First-principles data

Calculations on NiMnSe$_{3}$S (space group Cm, No. 8) with PET-OMat-S (machine-learned potential) (remark: doubtful: it includes the strain energy of another functional's geometry) yield an energy of mixing from MnNiS4 and MnNiSe4 in the C2/m structure of -7.706 meV/atom.